Calculated properties

tetragonal BaPbO3, -1% biaxial strain parallel to (100) / PBEsol (remark: without LO-TO splitting) / highest-frequency Γ mode without LO–TO splitting: 615 cm^-1
Zr2CuHg intermetallic (P4/mmm) / PBEsol / single-crystal elastic constant C13: 111.6 GPa / single-crystal elastic constant C33: 171.4 GPa / single-crystal elastic constant C44: 62.18 GPa / Poisson's ratio (Voigt–Reuss–Hill average): 0.367 / speed of sound (longitudinal, polycrystalline): 4.072 km/s / speed of sound (shear waves, polycrystal): 1.866 km/s
TaNbCo3Ag intermetallic (R3m) / r2SCAN / ρ_calc: 11.33 g/cm^3 / mean distance to the closest neighbouring atom: 2.526 Å / lattice parameter along the a axis: 4.857 Å / unit-cell parameter c: 12.02 Å / Ag-site bond length averaged over the 6 nearest neighbours: 2.445 Å
cerium palladium zinc oxide (Ce2PdZnO6) (R-3) / PBEsol (remark: doubtful: the gap is so narrow that the bands may be crossed or inverted) / calculated band gap: 0.07 eV